r²SCAN + a Boltzmann size-effect model gives Os2Sc in P63/mmc ((0001) top surface, current in that plane and perpendicular to [11-20], single crystal with fully diffuse surfaces) (remark: not checked against measurements; its bulk resistivity comes from a calculation that missed its lab check; the mean free path is too short for Boltzmann transport to be reliable) a square-wire resistivity at 295 K (5 nm wide) of 137 μΩ cm, a square-wire resistivity at 295 K (10 nm wide) of 120 μΩ cm and a square-wire resistivity at 295 K (20 nm wide) of 112 μΩ cm. r²SCAN + a Boltzmann size-effect model gives Ni2YGe2 in I4/mmm (averaged over orientations, single crystal with fully diffuse surfaces) (remark: not checked against measurements; its bulk resistivity comes from a calculation that missed its lab check) a square-wire resistivity at 295 K (5 nm wide) of 49.1 μΩ cm, a square-wire resistivity at 295 K (10 nm wide) of 36.7 μΩ cm, a square-wire resistivity at 295 K (20 nm wide) of 30.3 μΩ cm and a square-wire resistivity at 295 K (50 nm wide) of 26.6 μΩ cm. PBEsol + a Boltzmann size-effect model predicts that AlMgSi in Pnma (averaged over orientations, single crystal with fully diffuse surfaces) (remark: not checked against measurements; its bulk resistivity comes from a calculation that missed its lab check) has a square-wire resistivity at 295 K (5 nm wide) of 53.8 μΩ cm, a square-wire resistivity at 295 K (10 nm wide) of 34.5 μΩ cm, a square-wire resistivity at 295 K (20 nm wide) of 24.6 μΩ cm and a square-wire resistivity at 295 K (50 nm wide) of 18.8 μΩ cm. r²SCAN + a Boltzmann size-effect model predicts that Ni2CaP2 in I4/mmm ((111) top surface, current in that plane and perpendicular to [1-10], single crystal with fully diffuse surfaces) (remark: not checked against measurements; its bulk resistivity comes from a calculation that missed its lab check) has a square-wire resistivity at 295 K (5 nm wide) of 28.6 μΩ cm, a square-wire resistivity at 295 K (10 nm wide) of 19.0 μΩ cm and a square-wire resistivity at 295 K (20 nm wide) of 14.3 μΩ cm. r²SCAN + a Boltzmann size-effect model gives V3PN in Cmcm ((111) top surface, current in that plane and perpendicular to [1-10], single crystal with fully diffuse surfaces) (remark: not checked against measurements; its bulk resistivity comes from a calculation that missed its lab check; the mean free path is too short for Boltzmann transport to be reliable) a square-wire resistivity at 295 K (5 nm wide) of 69.5 μΩ cm, a square-wire resistivity at 295 K (10 nm wide) of 60.9 μΩ cm and a square-wire resistivity at 295 K (20 nm wide) of 56.8 μΩ cm. r²SCAN + a Boltzmann size-effect model gives theta-Al2Cu ((110) top surface, current in that plane and perpendicular to [001], single crystal with fully diffuse surfaces) (remark: not checked against measurements; its bulk resistivity comes from a calculation that missed its lab check) a square-wire resistivity at 295 K (5 nm wide) of 25.4 μΩ cm, a square-wire resistivity at 295 K (10 nm wide) of 15.4 μΩ cm and a square-wire resistivity at 295 K (20 nm wide) of 10.3 μΩ cm. r²SCAN + a Boltzmann size-effect model predicts that cubic Laves phase Al2Lu in Fd-3m ((110) top surface, current in that plane and perpendicular to [1-10], single crystal with fully diffuse surfaces) (remark: not checked against measurements; its bulk resistivity comes from a calculation that missed its lab check) has a square-wire resistivity at 295 K (5 nm wide) of 47.1 μΩ cm, a square-wire resistivity at 295 K (10 nm wide) of 33.9 μΩ cm and a square-wire resistivity at 295 K (20 nm wide) of 27.1 μΩ cm. r²SCAN + a Boltzmann size-effect model predicts that NiMgGe in Pnma ((111) top surface, current along [1-10], single crystal with fully diffuse surfaces) (remark: not checked against measurements; its bulk resistivity comes from a calculation that missed its lab check) has a square-wire resistivity at 295 K (5 nm wide) of 61.2 μΩ cm, a square-wire resistivity at 295 K (10 nm wide) of 44.4 μΩ cm and a square-wire resistivity at 295 K (20 nm wide) of 35.2 μΩ cm. r²SCAN + a Boltzmann size-effect model predicts that GaRhLi2 in F-43m ((111) top surface, current in that plane and perpendicular to [10-1], single crystal with fully diffuse surfaces) (remark: not checked against measurements; its bulk resistivity comes from a calculation that missed its lab check) has a square-wire resistivity at 295 K (5 nm wide) of 25.9 μΩ cm, a square-wire resistivity at 295 K (10 nm wide) of 16.8 μΩ cm and a square-wire resistivity at 295 K (20 nm wide) of 12.2 μΩ cm. r²SCAN + a Boltzmann size-effect model predicts that Rh3Y2Ge in R-3m (averaged over orientations, single crystal with fully diffuse surfaces) (remark: not checked against measurements; its bulk resistivity comes from a calculation that missed its lab check) has a square-wire resistivity at 295 K (5 nm wide) of 66.3 μΩ cm, a square-wire resistivity at 295 K (10 nm wide) of 48.6 μΩ cm, a square-wire resistivity at 295 K (20 nm wide) of 39.9 μΩ cm and a square-wire resistivity at 295 K (50 nm wide) of 34.9 μΩ cm. r²SCAN + a Boltzmann size-effect model gives NiAs-type BiNi ((10-10) top surface, current along [-12-10], single crystal with fully diffuse surfaces) (remark: not checked against measurements; its bulk resistivity comes from a calculation that missed its lab check) a square-wire resistivity at 295 K (5 nm wide) of 27.7 μΩ cm, a square-wire resistivity at 295 K (10 nm wide) of 18.4 μΩ cm and a square-wire resistivity at 295 K (20 nm wide) of 13.7 μΩ cm. r²SCAN + a Boltzmann size-effect model predicts that rock-salt SnAs in Fm-3m ((111) top surface, current in that plane and perpendicular to [10-1], single crystal with fully diffuse surfaces) (remark: not checked against measurements; its bulk resistivity comes from a calculation that missed its lab check; the phonons aren't converged) has a square-wire resistivity at 295 K (5 nm wide) of 31.7 μΩ cm, a square-wire resistivity at 295 K (10 nm wide) of 20.1 μΩ cm and a square-wire resistivity at 295 K (20 nm wide) of 14.4 μΩ cm.